Simulation summary

compound	symmetry	functional	energy of formation [eV per atom]
potassium copper telluride KCuTe	No. 194	r2SCAN	-0.71
hafnium titanium carbide Hf2TiC3	No. 164	r2SCAN	-1.01
CaSc4O6	C2/m	r2SCAN	-3.39
BiZnO2Cl	P21/m	r2SCAN	-1.45